Computed values

At the DFT-PBEsol level, C₅Hf₃Zr₂(110) surface (space group I4/mmm) (4.6 Å film) shows a γ_surf of 2.00 J/m². According to PET-OMat-S (machine-learned potential), Br₂CaClNa(100) surface (space group Cmcm) (6.2 Å film) has a γ_surf of 0.27 J/m². At the DFT-HSE06 level, BaLaPd2Ga2 (space group P-3m1) shows a N(E) within ~0.2 eV of E_F of 0.569 states/eV per atom. According to DFT-r2SCAN, CuGe₂Mg₃Y₃(10-10) surface (space group P-62m) (18.6 Å film) has an average nearest-neighbor distance of 2.824 angstrom, a film thickness t from the outermost nuclear positions of 17.50 angstrom and a minimum distance between any two atoms of 2.717 angstrom.